Calculations on the Al2Pt3La (10-10) surface (No. 191) (a half layer of LaPt termination above Al) with r2SCAN yield a specific surface energy of 1.67 J m⁻². Calculations on a Si–Si defect pair (Si_{Al}–Si_{Al}) in corundum (Al2O3) with HSE06 yield a metastable (2+/+) CTL above the VBM of 6.86 eV, a metastable (2+/+) CTL below the CBM of 1.24 eV, a metastable (+/0) CTL above the VBM of 5.99 eV, a metastable (+/0) CTL below the CBM of 2.12 eV, a metastable (0/-) CTL above the VBM of 6.56 eV and a metastable (0/-) CTL below the CBM of 1.55 eV. Calculations on the L12 HgTi3 (111) surface (HgTi3 termination above HgTi3) with r2SCAN yield a specific surface energy of 1.79 J m⁻². Calculations on N at the O position in K2NiF4-type Ca2SiO4 (Wyckoff 4c, x = 0, y = 0.5, z = 0) with HSE06 yield a (+/0) CTL above the VBM of 1.02 eV, a (+/0) CTL below the CBM of 5.11 eV, a (0/-) CTL above the VBM of 2.18 eV and a (0/-) CTL below the CBM of 3.94 eV.